First-principles data

Task: estimate the PBEsol on r2SCAN geometries result for manganese diffusion by exchange with a vacancy in hexagonal CMo (space group P-6m2, no. 187) (occupying the C lattice site, associated with a missing C atom) (remark: not checked against measurements).
Answer: solute-vacancy binding energy (positive if they attract) 0.28 eV

Task: estimate the LAK on r2SCAN geometries result for P-4m2 GaAlAs2 doped with 1.4×10²¹ cm⁻³ C (12.5% of the Ga sites) (ordered alloy, periodically repeated neutral dopants, lattice constants fixed at the undoped r2SCAN values, no SOC) (remark: not checked against measurements; its carriers are neither clearly free nor bound).
Answer: calculated mean energy of the majority-spin impurity band in the gap (above the valence band edge) 1.23 eV, calculated bottom of the majority-spin impurity band in the gap (above the valence band edge) 0.66 eV, calculated top of the majority-spin impurity band in the gap (above the valence band edge) 1.38 eV, filling of the majority-spin impurity band in the gap 87 %, share on C of the majority-spin impurity band in the gap 21 % and share on C's neighbors of the majority-spin impurity band in the gap 38 %

Task: estimate the r2SCAN-D4/SMD//B3LYP-D4 result for the aqueous oxidation of the Si-Si bond of Si(OSiH3)(SiH3)(OH)-SiH3 (a cluster model of silicon with oxygen) by peracetic acid (3 further explicit waters, etchant at 1 mol/L, multistep oxidation) (remark: this method missed its lab check; the change with temperature is unreliable).
Answer: log10 of the Eyring rate per bond in s⁻¹ (80 °C, 1 mol/L of etchant) 2.9

Task: estimate the r2SCAN+rVV10 result for ZrO2:(Y,Nb) in the polar Pca2₁ phase, on 6.25% and 6.25% of cation sites respectively ((001) film, +2% biaxial strain, Zr28Y2Nb2O64 SQS cell, homogeneous polarization switching via the tetragonal phase) (remark: the band's highest image may be no saddle; the tetragonal structure is no minimum here, so the path may pass by others).
Answer: volume per cation site (at the transition state) 35.18 Å³ and calculated band gap (at the transition state) 3.81 eV

Q: What does HSE06 on r2SCAN geometries give for GaN:Ti (P63mc, [Ti] = 2.7×10²¹ cm⁻³, 6.25% of Ga sites) (neutral dopant array, unrelaxed cell (undoped r2SCAN lattice), site symmetry m, SOC off) (remark: not checked against measurements; another form is close in energy, and other methods may prefer it)?
A: The mean energy of the minority-spin Ti d level in the conduction band (above the valence band edge) is 6.08 eV, the bottom of the minority-spin Ti d level in the conduction band (above the valence band edge) is 5.26 eV, the top of the minority-spin Ti d level in the conduction band (above the valence band edge) is 7.37 eV, the filling of the minority-spin Ti d level in the conduction band is 0.0 % and the share on Ti of the minority-spin Ti d level in the conduction band is 49 %.

Task: estimate the HSE06 ΔSCF on r2SCAN geometries result for an O atom (neighbours Ga at 1.83 Å (which has 5 O), Ga at 1.86 Å (4 O), Ga at 1.92 Å (4 O); 2.37 Å from the defect) at an O vacancy holding one H (charge -1; as H on metal; the missing O was bonded to 2 Ga and 1 Zn; nearest metals Ga at 1.4 Å, Ga at 1.8 Å, Zn at 2.8 Å, Ga at 3.2 Å and Ga at 3.3 Å) in non-crystalline Ga-Zn oxide of metal composition Ga:Zn = 5:1 (remark: not checked against measurements; a learned potential made the glass; metals trap two of the electrons; without the cell's charged background, about 0.2 eV higher per unit of positive charge).
Answer: core-level O 1s binding-energy shift (relative to its element's mean in the defect-free film) -0.21 eV

Q: What does HSE give for V_O–F complex near the a-La2O3/a-SiO2 interface (at a depth of 6.1 Å in amorphous La2O3 from interface 1) (remark: one site in one model)?
A: The net spin moment (charge state +3) is 0.00 μB, the length of the F atom's shortest bond, to La (charge state +3) is 2.514 Å and the intrinsic atomic orbital (IAO) charge of the F atom (charge state +3) is -0.55 e.

Q: What does r²SCAN give for an O atom (bonded to 3 In and 1 Zn; 3.65 Å from the defect) at an O vacancy holding one H (charge +1; as H on metal; the missing O was bonded to 1 In and 3 Zn; nearest metals In at 1.8 Å, Zn at 2.1 Å, Zn at 2.2 Å, Zn at 2.2 Å and In at 3.3 Å) in non-crystalline In-Zn oxide of metal composition In:Zn = 1:3 (remark: not checked against measurements; a learned potential made the glass; without the cell's charged background, about 0.2 eV higher per unit of positive charge; with the core hole its sign may differ)?
A: The initial-state O 1s binding-energy shift (relative to its element's mean in the defect-free film) is 0.04 eV and the initial-state O 1s binding-energy shift (relative to the same atom without the defect) is 0.40 eV.

Task: estimate the DD-RSH-CAM result for a substitutional niobium impurity at the zinc site in zinc blende SeZn (remark: less sure for a partly filled d or f shell; a charge may not be stable).
Answer: transition level above valence band (+3/+2) 0.18 eV and transition level below conduction band (+3/+2) 2.91 eV

Task: estimate the HSE06-D3(BJ) on r2SCAN+rVV10 geometries result for AbC/CbA-stacked SnSSe over ZrS2 (S, Sn and Se planes from the bottom up) (bottom-up stacking notation, uppercase anions, strained into a commensurate 1×1 cell) (remark: not checked against measurements).
Answer: electrostatic potential step (vacuum above minus below) 377.4 mV

Task: estimate the r2SCAN molecular dynamics result for the recoil ejection of SiHCl2 from the surface of Si0.5Ge0.5(100)-(2×1), with one H on each dimer atom, then modified (added HCl: 4.9 per nm²) (kick along the outward normal to the group SiHCl2 as a whole, which has 1 Si-Ge bond to the surface and whose Si lies 2.42 Å below the highest atom, 1.22 nm² cell at 0 K, one trajectory after a recoil of 2.918 eV) (remark: may be off, as the trajectory didn't conserve energy well).
Answer: greatest force pulling the SiHCl2 back 1.67 eV/Å, rise of the SiHCl2 at the greatest force 0.790 Å, angle of its flight from the normal (as the SiHCl2 comes clear) 21 degrees, kinetic energy of its lateral motion (as the SiHCl2 comes clear) 0.00 eV, kinetic energy of its rotation and vibration (as the SiHCl2 comes clear) 0.02 eV and kinetic energy of the slab (as the SiHCl2 comes clear) 0.29 eV

Q: What does r²SCAN give for AlN in the flat-layer P6_3/mmc-type hexagonal structure (planarity imposed), with In on 16.7% and Gd on 16.7% of cation sites (zero external stress, random alloy modelled by one Al32In8Gd8N48 SQS) (remark: not checked against measurements)?
A: The lattice constant a is 3.480 Å and the lattice constant c is 4.575 Å.

Q: What does r2SCAN ΔSCF on r2SCAN+rVV10 geometries give for a surface Si atom (bonded to 4 Ni and Si, and to C of the adsorbate; level with the adsorbate-free surface's top heavy atom) beside intact adsorbed CoCp2 on bare, unpassivated NiSi(010) (space group No. 62, Pnma setting, b shortest) (adsorbed at an areal density of 0.89/nm²) (remark: its lab check passed, but had no case like this; the thin slab distorts; the surface is metastable, as it has a lower form; partly dissociated, with a bond stretched by over 18%; a bond of the surface opens)?
A: The core-level Si 2p3/2 binding energy (from the Fermi level, calibrated to one measured line) is 99.43 eV, the core-level Si 2p3/2 binding-energy shift (relative to the substrate's own line) is -0.13 eV, the initial-state part of the Si 2p3/2 shift (relative to the substrate's own line) is -0.10 eV and the final-state (screening) part of the Si 2p3/2 shift (relative to the substrate's own line) is -0.03 eV.

Task: estimate the DFT-LDA result for a bilayer of PtSSe (Se-Pt-S from the bottom) on PtSSe (S-Pt-Se from the bottom) in AbC CaB stacking (site letters run upward through the stack, cations lowercase and anions uppercase) (remark: not checked against measurements).
Answer: energy relative to AbC AbC stacking 108.83 meV per unit cell and interlayer spacing between the facing atomic planes 3.685 Å

Q: What does r2SCAN+rVV10//rev-vdW-DF2 give for adsorbed CH3 on Ru(10-15) with preadsorbed CO at 8.9 per nm² (surface cell area 1.35 nm²) (remark: the same calculation in rev-vdW-DF2 missed its lab check on clean surfaces; the layer rearranges into a higher form than its reference, and a lower one may exist; the search may have missed a lower arrangement of the layer)?
A: The adsorption energy (negative if bound) is -2.23 eV and the change in adsorption energy from the clean surface (positive if weaker) is 0.37 eV.

Q: What does LAK on r2SCAN geometries give for a Zn atom (neighbours O at 1.94, 1.99 and 2.04 Å; H at 1.64 Å; nearest metal Zn at 2.70 Å; 1.64 Å from the defect) at an O vacancy with one H 2.1 Å away (charge -1; as H on metal; the missing O was bonded to 2 Ga and 1 Zn; the metals nearest to the vacant site are Ga at 1.4 Å, Ga at 1.4 Å, Zn at 2.1 Å, In at 3.1 Å and Zn at 3.1 Å) in a-In–Ga–Zn–O with cation ratio In:Ga:Zn = 1:1:2 (remark: such values missed their lab check; a learned potential made the glass; metals trap two of the electrons, and in HSE06 such forms are almost never as stable as charge +1)?
A: The quadrupole coupling C_Q of ⁶⁷Zn is -22.4 MHz and the field-gradient asymmetry η is 0.47.

Task: estimate the r²SCAN result for a Zn atom (bonded to 4 O; 3.85 Å from the defect) at an O vacancy holding two H (charge 0; as two H on metals; the missing O was bonded to 1 In and 2 Ga; nearest metals Ga at 2.0 Å, Ga at 2.2 Å, In at 2.7 Å, In at 3.4 Å and In at 3.6 Å) in a-In–Ga–Zn–O with cation ratio In:Ga:Zn = 3:1:1 (remark: such values missed their lab check; a learned potential made the glass).
Answer: quadrupole coupling C_Q of ⁶⁷Zn -12.6 MHz and field-gradient asymmetry η 0.40

Q: What does HSE06 (partly with r2SCAN force constants) + T-matrix and Boltzmann transport give for a substitutional boron impurity at the hafnium site in m-HfO2 (1E20 defects/cm3 of charge +3, B shifted off its lattice site (interstitial-like, adjacent vacancy), no phonon scattering by carriers, direction-averaged) (remark: the same calculation in r2SCAN missed its lab check on dopants that give free carriers; the host's anharmonic force constants fit less well than usual)?
A: The lattice thermal conductivity at 300 K (with only the defect's mass change) is 12.2 W/(m K).

Task: estimate the transition-state theory on HSE06-D3(BJ)//r2SCAN+rVV10 with a ωB97M-V cluster correction result for the reaction O-H* + SnI4 → O-SnI3* + HI (first ligand exchange) on (101) face of α-cristobalite (SiO2) bearing 4.9 single silanols (≡Si–OH) per square nanometre (1.63 nm² supercell) (remark: r2SCAN+rVV10 missed its lab check on barriers).
Answer: log10 of the rate constant of crossing the barrier in s⁻¹ (from the adsorbed state, 300 °C) 0.2 and log10 of the rate constant of crossing the barrier in s⁻¹ (from the adsorbed state, 400 °C) 1.8

Task: estimate the LAK + Landauer transport result for S at the Σ5 (001) twist grain boundary in fcc Ir (substituting for Ir, 2.71 solute atoms per nm²) (remark: the same calculation in r2SCAN missed its lab check on pure metals' clean boundaries; the solute changed the boundary's structure; may not be converged).
Answer: specific resistance added to the clean boundary's 0.221 fΩ m², specific resistance 0.844 fΩ m², mean electron reflection probability 62.7 % and Landauer conductance per area 0.7429 ×10¹⁵ S/m²

Q: What does BEEF-vdW on rev-vdW-DF2 geometries give for an ordered monolayer of the sulfonic acid C18H38O3S (R-SO3H → RSO3* + H*, R = octadecyl, H* on a surface anion) on bare tetragonal SrTiO3(001), TiO2-ended (areal density 3.3 nm⁻², 1-molecule supercell) (remark: not checked against measurements)?
A: The reaction energy per molecule (from the uncoated surface and the gas, negative if favourable) is -3.56 eV.

Task: estimate the PBE0-D3(BJ)//ωB97X-D3(BJ) result for the gas-phase ion-pair formation e⁻ + HfBr(NMe2)3 → HfBr(NMe2)2⁻ + NMe2⁺ (rearranged) + e⁻ (remark: not checked against measurements).
Answer: thermochemical threshold energy at 0 K 9.58 eV

Task: estimate the rev-vdW-DF2 result for adsorbed SiH2I2 on tetragonal WSi2(112) (Si termination, 6.4 Br/nm² preadsorbed) (surface cell area 1.24 nm²) (remark: the surface itself rearranges; the layer has a lower arrangement that the search missed).
Answer: I-Si bond length within the adsorbate 2.46 Å and longest Si-H bond length within the adsorbate 1.49 Å

Q: What does binary-encounter-Bethe (BEB) theory on G0W0 levels//ωB97X-D3(BJ) give for gaseous Re(OH)2 (name: dihydroxorhenium) (remark: not checked against measurements; a ground state's spin is unsure)?
A: The peak total electron-impact ionization cross section is 10.5 Å² and the electron energy at the peak of the ionization cross section is 76 eV.

Q: What does r2SCAN+rVV10 give for initially bare α-Al2O3(1-102), after replacing 8.2 O per nm² by S (1.22 nm² cell) (remark: a rebuilt layer, which a real surface needn't reach)?
A: The shift of the vacuum level from the unmodified surface (against the potential deep in the slab) is 2.19 eV.

Q: What does PBEsol on r2SCAN geometries give for a single Ga interstitial in amorphous SiOₓ, x = 1.75 (mean of per-cell minimum-energy sites) (remark: not checked against measurements; the glass is a bond-switching model)?
A: The transition level above valence band (+1/0) is 2.76 eV.

Q: What does HSE06 on r2SCAN+rVV10 geometries give for the antipolar Pbca phase of Hf0.5Zr0.5O2 with 3.12% cation-site Sc and 1.56% anion-site F substitution (zero external stress, random alloy modelled by one Zr16Hf15ScO63F SQS) (remark: not checked against measurements)?
A: The calculated band gap (counting any defect levels) is 5.66 eV.

Q: What does LAK on r2SCAN geometries give for an O atom (bonded to 2 In, 1 Ga and 1 Zn; to 1 In, 1 Ga and 2 Zn without the defect; 2.23 Å from the defect) at an O vacancy with one H 3.2 Å away (charge -1; as H on metal; the missing O was bonded to 1 In, 1 Ga and 2 Zn; the metals nearest to the vacant site are Ga at 1.5 Å, In at 1.9 Å, Zn at 2.2 Å, In at 3.0 Å and In at 3.6 Å) in a-In–Ga–Zn–O with cation ratio In:Ga:Zn = 2:1:2 (remark: such values missed their lab check; a learned potential made the glass; metals trap two of the electrons, and in HSE06 such forms are almost never as stable as charge +1)?
A: The quadrupole coupling C_Q of ¹⁷O is 2.30 MHz.

Task: estimate the r2SCAN+rVV10 result for the etch step (*N)3Si(NH2) + HF(g) + HF(g) → (*N)3SiF + HF(g) + NH3(g) (HF replacing NH2, with a second HF as the proton's relay) on non-crystalline Si3N4 with surface concentrations [NH2] = 4.3 nm⁻² and [NH] = 4.3 nm⁻² (initial d(Si-N) = 1.72, 1.75, 1.77, 1.77 Å at the reacting Si, 1.72 Å bond broken, cell area 1.16 nm²) (remark: this method missed its lab check on barriers; a higher saddle may lie on the way; a proton is already shared or passed in the adsorbed state; its edge-sharing tetrahedra may be unusually reactive; one patch of a glass that a learned potential made; one site of one small amorphous model; the saddle covers only a later part of the step; the surface is metastable, as it has a lower form).
Answer: activation barrier (from the adsorbed state) 1.12 eV

Q: What does r2SCAN on r2SCAN+rVV10 geometries give for a C atom (in C5MoO5; bonded to O and Mo; one of 2 alike) of reacted Mo(CO)6 (split into C5MoO5 (on Ni) and CO (on Ni)) on clean (111) surface of nickel (adsorbed at an areal density of 1.20/nm²) (remark: other products may be lower)?
A: The Bader charge of C (ground state) is 0.95 e, the Bader charge of C (with the core hole, counting its charge) is 0.29 e, the local spin moment of C (ground state) is 0.00 μB, the local spin moment of C (with the core hole) is -0.14 μB and the adsorbate's gain of Bader electrons with the core hole (which overstates the charge transfer) is 0.93.

Q: What does LDA on r2SCAN+rVV10 geometries give for a freestanding Hf0.5Zr0.5O2 membrane with (010) faces and 6 cation layers, derived from the antipolar orthorhombic Pbca polymorph (indexing cell 10.0 × 5.2 × 5.1 Å, alternate-plane Hf/Zr order, substitution per face: 2 × (2 F for one O) per 51 Å²) (remark: not checked against measurements)?
A: The surface energy (mean of both faces, relative to the crystal and free HF and H2O at 0 K) is 0.03 J/m², the energy relative to the bulk monoclinic (P21/c) phase and free HF and H2O at 0 K is 34.2 meV per cation, the energy of the crystal that it was cut from relative to the bulk monoclinic (P21/c) phase is 26.8 meV per cation and the magnitude of the difference between its faces' vacuum levels is 0.16 eV.

Q: What does rev-vdW-DF2 give for adsorbed HCOOH on Mo(110) with preadsorbed CO at 10.7 per nm² (surface cell area 1.12 nm²)?
A: The net Bader charge on the adsorbate is 0.04 e, the work function change on adsorption is -0.38 eV and the highest harmonic wavenumber of the adsorbate is 3094 cm-1.